Simulation summary

Within HSE06-D3(BJ)//r²SCAN+rVV10, bis(acetylacetonato)dicarbonylruthenium adsorbed on a full inhibitor layer of (dimethylamino)trimethylsilane (bound by SiMe3(NMe2) + H* → SiC3H9* + C2H7N; 2.8 per nm²) on a-SiO$_2$ with an OH site density of 4.1 sites/nm² (1.45 nm² supercell) (remark: not checked against measurements; one patch of a glass that a learned potential made; the slab has a lower form) is found to have an adsorption energy for molecular (undissociated) adsorption, negative if favourable of -0.90 eV.

Within rev-vdW-DF2//r²SCAN+rVV10, (cyclopentadienyl)tris(dimethylamido)hafnium adsorbed on a full inhibitor layer of butylamine (bound by BuNH2 → C4H10N* + ½ H2; 2.5 per nm²) on bare Ru(0001) (1.57 nm² cell) (remark: not checked against measurements) is found to have an adsorption energy for molecular (undissociated) adsorption, negative if favourable of -0.73 eV.

Bis(tert-butylimido)bis(dimethylamido)molybdenum adsorbed on a full inhibitor layer of (dimethylamino)trimethylsilane (bound by SiMe3(NMe2) → SiC5H14N* + ½ H2; 2.0 per nm²), less one molecule per cell, on clean (110) surface of tungsten (1.48 nm² supercell) was studied in rev-vdW-DF2//r²SCAN+rVV10 (remark: not checked against measurements; the inhibitors move aside, over an unknown barrier), where its adsorption energy for molecular (undissociated) adsorption, negative if favourable equals -2.78 eV.

MoCl5 adsorbed on a full inhibitor layer of butylphosphonic acid (bound by BuPO3H2 → PC4H10O3* + ½ H2; 5.6 per nm²) on clean TiN(100) (1.78 nm² supercell) was studied in rev-vdW-DF2//r²SCAN+rVV10 (remark: not checked against measurements; the adsorbed precursor is ionized, so this holds only at about one per cell), where its adsorption energy for molecular (undissociated) adsorption, negative if favourable equals -0.96 eV.

Tetrakis(ethylmethylamido)hafnium adsorbed on amorphous Si$_3$N$_4$ with 4.3×10¹⁴ cm⁻² NH$_2$ and 4.3×10¹⁴ cm⁻² NH (2.33 nm² supercell) was studied in optB88-vdW//r²SCAN+rVV10 (remark: not checked against measurements; one patch of a glass that a learned potential made; the slab has a lower form), where its adsorption energy for molecular (undissociated) adsorption, negative if favourable equals -1.36 eV.

(cyclopentadienyl)tris(dimethylamido)hafnium adsorbed on a full inhibitor layer of acetic acid (bound by AcOH + OH* → C2H3O2* + H2O; 6.7 per nm²), less one molecule per cell, on a-HfO$_2$ with an OH site density of 6.7 sites/nm² (1.19 nm² supercell) was studied in HSE06-D3(BJ)//r²SCAN+rVV10 (remark: not checked against measurements; a better pose may have been missed; one patch of a glass that a learned potential made), where its adsorption energy for molecular (undissociated) adsorption, negative if favourable equals -0.82 eV.

Tricarbonyl(trimethylenemethane)ruthenium adsorbed on a-Al$_2$O$_3$ with an OH site density of 7.2 sites/nm² (1.11 nm² supercell) was studied in r²SCAN+rVV10 (remark: not checked against measurements; one patch of a glass that a learned potential made; the slab has a lower form), where its adsorption energy for molecular (undissociated) adsorption, negative if favourable equals -0.78 eV.